We ran HSE06 on MoF3 (space group R-3c) and found that its net spin moment is 0.00 μB/atom.

When AlOI (space group Pmmn) is calculated with r²SCAN, the r2SCAN-calculated ε_inf is 4.18.

We ran GW (G0W0@r²SCAN) on tetragonal SnZn2GeAs4 (space group I-4) (start: r²SCAN) and found that its calculated E_gap is 0.82 eV.

We ran r²SCAN with the coupling to phonons on Nb6AlTe (space group Pm-3) and found that its γ (r2SCAN) is 71.39 mJ/(mol K²).

We ran r²SCAN, from the Fermi surface on tetragonal Cu2SrP2 (space group I4/mmm) and found that its mean intraband plasma frequency is 2.49 eV.

When orthorhombic HgLiSeBr (space group Pmm2) is calculated with HSE06, the calculated E_gap is 1.24 eV.

We ran r²SCAN+rVV10 on hexagonal NiLi2N (space group P6/mmm) and found that its calculated E_gap is 0.00 eV.

We ran r²SCAN on Na2Mg11Ga6 (space group R-3m) and found that its mass density is 2.98 g/cm3, its ΔE vs. competing phases is 94 meV per atom, its atomization energy per atom is 2.05 eV atom⁻¹ and its total DOS at the Fermi energy is 0.38 per eV per atom.